* NbWMoSe6 (Cm), (010) biaxial strain, ε = -1%: HSE06+D3(BJ) density of states within about 0.2 eV of the Fermi level 0.321 states/eV per atom